Computed values

crystal  space group  system  functional  remark  result
V3W  Fm-3m  (1 1 0) slab, 10.6 Å thin film  HISS  -  density of states within about 0.2 eV of the Fermi level 0.886 states/eV per atom
Au4InSn2  Pbam  (0 1 0) slab, 5.2 Å thin film  r2SCAN  doubtful  density of states within about 0.2 eV of the Fermi level 0.384 states/eV per atom
CaFeCoC2  I-4m2  (1 0 0) slab, 8.5 Å thin film  r2SCAN  -  density of states within about 0.2 eV of the Fermi level 0.420 states/eV per atom
ThPtAl  P-62m  (10-10) slab, 18.7 Å thin film  r2SCAN  -  density of states within about 0.2 eV of the Fermi level 0.519 states/eV per atom
Co3Al4  R3m  -  HSE06  -  density of states within about 0.2 eV of the Fermi level 0.296 states/eV per atom; spin polarisation near the Fermi level -19.36 %; largest spin moment on one atom 1.902 μB
PtPdCu2  -  slab cut parallel to the (110) plane, thickness ≈ 8 Å, Ag substituted for the outermost Cu  PBEsol  -  density of states within about 0.2 eV of the Fermi level 1.069 states/eV per atom
Ag3Te2  P-42_1m  (0 0 1) slab, 10.2 Å thin film  PBEsol  -  density of states within about 0.2 eV of the Fermi level 0.605 states/eV per atom
Ru3RhPt2  P3m1  -  MVS  -  density of states within about 0.2 eV of the Fermi level 1.038 states/eV per atom